Simulation summary

formula; symmetry; case; theory; remark; result
MoPt7; I4/mmm; neutral Mo vacancy, cell size N_atoms = 40; HSE06; -; average DOS within approximately ±0.4 eV of the Fermi level 0.825 states/eV per atom
TiTaCo2Al4; P4mm; Hf atom occupying a Ta lattice site, 1-in-4 replacement; r2SCAN+rVV10; -; average DOS within approximately ±0.4 eV of the Fermi level 0.630 states/eV per atom
Y8CP3Se3; R-3m; neutral He at an interstitial site, cell size N_atoms = 30; r2SCAN; -; average DOS within approximately ±0.4 eV of the Fermi level 0.432 states/eV per atom
Ta2PdS6; C2/m; Br atom occupying a S lattice site (site 2 of 3), 1-in-18 replacement; optB88-vdW; -; average DOS within approximately ±0.4 eV of the Fermi level 0.166 states/eV per atom
Sc3SnO; C2/m; -; PBEsol; -; average DOS within approximately ±0.4 eV of the Fermi level 0.868 states/eV per atom
Rh5In7; I4mm; neutral Rh vacancy (10-fold site), cell size N_atoms = 36; PBEsol; -; average DOS within approximately ±0.4 eV of the Fermi level 0.571 states/eV per atom
Si6C; R3m; -; OFR2; -; average DOS within approximately ±0.4 eV of the Fermi level 0.085 states/eV per atom
HfZrCS; P-3m1; neutral antisite S on the C sublattice (next to 6 Zr), cell size N_atoms = 32; r2SCAN+D3(BJ)+SOC; -; average DOS within approximately ±0.4 eV of the Fermi level 0.259 states/eV per atom
Sr5RhAg2; P-1; Pt atom occupying a Rh lattice site, 1-in-4 replacement; PBEsol; -; average DOS within approximately ±0.4 eV of the Fermi level 0.608 states/eV per atom
MgScNb2N4; P2/m; neutral antisite Sc on the Mg sublattice, cell size N_atoms = 32; HSE06; -; average DOS within approximately ±0.4 eV of the Fermi level 0.251 states/eV per atom
L12 TiPd3; -; Au atom occupying a Ti lattice site, 1-in-8 replacement; LDA; doubtful; average DOS within approximately ±0.4 eV of the Fermi level 0.463 states/eV per atom
MgNbGa2; P4/mmm; neutral Mg vacancy, cell size N_atoms = 32; HSE06; -; average DOS within approximately ±0.4 eV of the Fermi level 0.341 states/eV per atom
Cs2NbClI5; I4mm; K atom occupying a Cs lattice site, 25% K doping; r2SCAN; -; average DOS within approximately ±0.4 eV of the Fermi level 0.772 states/eV per atom
LaPd2GeSb; Cmme; -; r2SCAN+SOC; -; average DOS within approximately ±0.4 eV of the Fermi level 0.413 states/eV per atom
D022 TiAl3; I4/mmm; -; r2SCAN; -; average DOS within approximately ±0.4 eV of the Fermi level 0.416 states/eV per atom
Sr2Rh5Sb4; Fmmm; Sn atom occupying a Sb lattice site, 1-in-12 replacement; HSE06; -; average DOS within approximately ±0.4 eV of the Fermi level 0.405 states/eV per atom
La6In2Au10Ag3Ga9; C2; short dopant–dopant distance; r2SCAN; -; "average DOS within approximately ±0.4 eV of the Fermi level 0.489 states/eV per atom; E_int of the pair (< 0 for attraction) 0.099 eV"
SrGeS3; Pm-3m; -; WC; -; average DOS within approximately ±0.4 eV of the Fermi level 0.483 states/eV per atom
Cu2GeS2Se; Imm2; Sn substituting for Ge, 1 in 5; HSE06; -; average DOS within approximately ±0.4 eV of the Fermi level 0.008 states/eV per atom
BaIr4Si4; I4/m; -; rev-vdW-DF2; -; average DOS within approximately ±0.4 eV of the Fermi level 0.277 states/eV per atom
W3CrB4; P1; C atom occupying a B lattice site (site 4 of 4), 1-in-16 replacement; LDA; -; average DOS within approximately ±0.4 eV of the Fermi level 0.454 states/eV per atom
ordered PtS0.75Te1.25; P3m1; Br atom occupying a Te lattice site (site 2 of 5), 1-in-20 replacement; r2SCAN+rVV10; -; average DOS within approximately ±0.4 eV of the Fermi level 0.331 states/eV per atom
Hf3Zr2CN4; I4/mmm; Ta atom occupying a Zr lattice site, 1-in-10 replacement; r2SCAN; doubtful; average DOS within approximately ±0.4 eV of the Fermi level 0.261 states/eV per atom
Ta2Mo3; R-3m; neutral Mo vacancy (next to 4 Mo and 4 Ta), cell size N_atoms = 35; PBEsol; -; average DOS within approximately ±0.4 eV of the Fermi level 0.629 states/eV per atom
FeZrF6; Fm-3m; Bi substituting for Zr, 1 in 4; r2SCAN; -; "average DOS within approximately ±0.4 eV of the Fermi level 0.174 states/eV per atom; degree of spin polarisation around EF -100 %; net magnetic moment of the simulation cell (spin only) 17 μ_B; maximum spin magnetic moment on a single atom 3.731 μ_B"
ordered VCl1.5Br1.5; P-62m; Mn atom occupying a vanadium lattice site, 1-in-6 replacement; BEEF-vdW; -; "average DOS within approximately ±0.4 eV of the Fermi level 0.586 states/eV per atom; degree of spin polarisation around EF 97.47 %; net magnetic moment of the simulation cell (spin only) 14 μ_B; maximum spin magnetic moment on a single atom 4.112 μ_B"
GeSe; P63/mmc; -; LDA; -; average DOS within approximately ±0.4 eV of the Fermi level 0.209 states/eV per atom
Sr4Nb3O10; I4/mmm; Ba substituting for Sr (9-fold site), 1 in 8; r2SCAN+SOC; -; average DOS within approximately ±0.4 eV of the Fermi level 0.257 states/eV per atom
Pt2CuAl; P4/mmm; Ni atom occupying a Cu lattice site, 1-in-8 replacement; MVS; -; average DOS within approximately ±0.4 eV of the Fermi level 0.279 states/eV per atom
In2Ga2N3As; R3m; Pb atom occupying an In lattice site (4-fold site), 1-in-8 replacement; MS0; -; average DOS within approximately ±0.4 eV of the Fermi level 0.117 states/eV per atom
Ca4MgNbO6; C2/m; -; OFR2; -; average DOS within approximately ±0.4 eV of the Fermi level 0.403 states/eV per atom
YFeC; P4_2/mmc; neutral Y vacancy, cell size N_atoms = 24; r2SCAN+rVV10; -; "average DOS within approximately ±0.4 eV of the Fermi level 0.500 states/eV per atom; degree of spin polarisation around EF -42.33 %; net magnetic moment of the simulation cell (spin only) 13.83 μ_B; maximum spin magnetic moment on a single atom 2.507 μ_B"